Compound, Space group, System, Theory, Remark, Result
sodium thorium arsenide Na2ThAs2, "P-3m1, #164", on the lattice of Na2ThP2, PBEsol, -, wavenumber of the lowest-lying optical phonon at the Brillouin zone centre (negative if imaginary) 120.0 cm-1; mean electronic dielectric constant ε∞ 10.97; long-wavelength refractive index n∞ averaged over polarisation directions 3.313
TaRhNi4 intermetallic, "F-43m, #216", -, LDA, -, density of states N(E) averaged over approximately EF ± 0.2 eV 1.154 states/eV per atom
Lu4O4S3, "Amm2, #38", -, SCAN+rVV10, -, E_form -3.18 eV atom⁻¹
strontium lutetium oxide SrLu2O4, "Fd-3m, #227", -, r2SCAN, -, "wavenumber of the lowest-lying optical phonon at the Brillouin zone centre (negative if imaginary) 80.76 cm-1; lattice thermal conductivity at 300 K, averaged over x, y and z 12.20 W m-1 K-1; average lattice thermal conductivity of the isotopically pure crystal at 300 K 12.21 W m-1 K-1"
CrIrSe, Cmcm, on the lattice of CrIrTe, PBEsol+DMFT, -, highest long-lived on-site d-electron moment in the paramagnetic (PM) phase 0.209 μ_B; maximum instantaneous local moment of a d shell 2.012 μ_B; m*/m_band 1.228
TiAu5, P-62m, -, PET-OMat-S (machine-learned potential), -, E_form -0.22 eV atom⁻¹
LaZnAl2Si, I4mm, -, r2SCAN, -, average volume per atom 19.4 Å³ per atom
yttrium zinc aluminum silicide Y3ZnAl3Si2, "P-62m, #189", -, LDA, -, average volume per atom 18.6 Å³ per atom
wurtzite InAs, P63mc, -1.6% uniaxial strain along [0001], rev-vdW-DF2, -, wavenumber of the lowest-lying optical phonon at the Brillouin zone centre (negative if imaginary) 45.03 cm-1
LaCd2, Fd-3m, -, PBEsol, -, average volume per atom 24.9 Å³ per atom
NbCoGa2, P4/mmm, "-3% uniaxial strain along [100], other dimensions held", r2SCAN, -, average distance from each atom to its closest neighbor 2.535 Å; distance from niobium to the closest atom in its first coordination shell 2.806 Å; longest Nb–X distance (X = first-shell neighbor) 2.893 Å
scandium oxide Sc2O, "P63mc, #186", -, MACE-MPA-0 (machine-learned potential), -, wavenumber of the lowest-lying optical phonon at the Brillouin zone centre (negative if imaginary) 68.10 cm-1
GeSi3, "R-3, #148", -, SG4, -, density of states N(E) averaged over approximately EF ± 0.2 eV 0.148 states/eV per atom
calcium aluminum tin hydride CaAlSnH, "P3m1, #156", -, PET-OMat-S+D3(BJ) (machine-learned potential), -, bulk modulus B0 46 GPa
MgZnAl, I4mm, -, r2SCAN, -, phonon-limited basal-plane resistivity at 300 K 5.269 μΩ-cm; c-axis ρe-ph at 300 K 5.864 μΩ-cm; electron-phonon mass enhancement parameter λ 0.417; electron mean free path at 300 K 15.77 nm
lanthanum hafnium germanide LaHfGe, "P4/nmm, #129", -, r²SCAN+SOC, -, density of states N(E) averaged over approximately EF ± 0.2 eV 1.122 states/eV per atom
MnO, R3m, -, PBEsol+DMFT, -, highest long-lived on-site d-electron moment in the paramagnetic (PM) phase 4.770 μ_B; maximum instantaneous local moment of a d shell 4.794 μ_B
Cd4SSeTe2, I-42m, -, MACE-MPA-0 (machine-learned potential), -, shear modulus (VRH average) 13.59 GPa; Hill-averaged Young's modulus 36.51 GPa; C11 49.17 GPa; C12 34.27 GPa; C13 33.61 GPa; C33 49.38 GPa
cesium mercury indium iodide CsHgInI6, "P312, #149", -, PET-MAD-S 1.6 (machine-learned potential), -, average volume per atom 49.3 Å³ per atom
Cd2S3SeZn2, "C2, #5", -, TASK, -, reciprocal of the direction-averaged inverse hole effective mass 0.418 m₀
B2BaO6Pb, "R-3, #148", -, r2SCAN, without LO-TO splitting, top zone-centre optical mode 1213 cm-1
Be5Se2Te3, "I-4m2, #119", at 3 GPa, r2SCAN, -, average volume per atom 19.6 Å³ per atom
B2 AlCo, "Pm-3m, #221", +2.4% shear strain between [110] and [001], r2SCAN, -, density of states N(E) averaged over approximately EF ± 0.2 eV 0.398 states/eV per atom; average Fermi velocity 3.125 10⁵ m/s; E(ε) − E(0) 3.234 meV/atom; shear stress τ 3.886 GPa
fluorite-type H2Lu, "Fm-3m, #225", +3% shear strain between [001] and [110], PBEsol, -, wavenumber of the lowest-lying optical phonon at the Brillouin zone centre (negative if imaginary) 969.9 cm-1; electron-phonon mass enhancement parameter λ 0.265; electron mean free path at 300 K 11.93 nm